{"formula": "InGaO3(11-20) with a Ba2In2O5(100) overlayer", "xc": "r²SCAN+rVV10 with HSE06 band edges", "ΔEv (Ba2In2O5 relative to InGaO3) [eV]": 2.73, "ΔEc (Ba2In2O5 relative to InGaO3) [eV]": 1.62}
{"formula": "cubic CdSe(100) with a cubic CdS(100) overlayer, fit 4", "xc": "r²SCAN+rVV10", "ΔEv (CdS relative to CdSe) [eV]": -0.44}
{"formula": "CuInSe2(101) with a CuAlSe2(101) overlayer, fit 2", "xc": "HSE06", "remark": "this method missed its lab check", "ΔEv (CuAlSe2 relative to CuInSe2) [eV]": -0.46, "ΔEc (CuAlSe2 relative to CuInSe2) [eV]": 1.11}
{"formula": "BAs(110) with a BeS(110) overlayer", "xc": "r²SCAN+rVV10", "ΔEv (BeS relative to BAs) [eV]": -2.41}
{"formula": "cubic ZnS(110) with a Si(110) overlayer", "xc": "r²SCAN+rVV10 with dielectric-dependent hybrid r²SCAN band edges", "ΔEv (Si relative to ZnS) [eV]": 2.01, "expt.": "the interface of Si with ZnS: valence band offset = 0.7 eV (in size, (111) face)"}
{"formula": "Ia-3 Y2O3(110) on R-3c LaAlO3(11-20)", "xc": "r²SCAN+rVV10 with HSE06 band edges", "ΔEv (Y2O3 relative to LaAlO3) [eV]": 0.24, "ΔEc (Y2O3 relative to LaAlO3) [eV]": 0.67}
{"formula": "cubic GaN(111)A with a SiC(111)B (F-43m) overlayer, fit 3", "xc": "r²SCAN+rVV10", "remark": "not checked against measurements", "ΔEv (SiC relative to GaN) [eV]": -0.02, "ΔEc (SiC relative to GaN) [eV]": -0.49, "expt.": "the interface of SiC with GaN: valence band offset = 1.02 eV (in size, on 6H-SiC, type-II), conduction band offset = 0.62 eV (in size, on 6H-SiC, type-II)"}
{"formula": "F-43m ZrCoBi(100) on Pbam PbZrO3(001)", "xc": "r²SCAN+rVV10 with HSE06 band edges", "ΔEv (ZrCoBi relative to PbZrO3) [eV]": 1.97, "ΔEc (ZrCoBi relative to PbZrO3) [eV]": -0.27}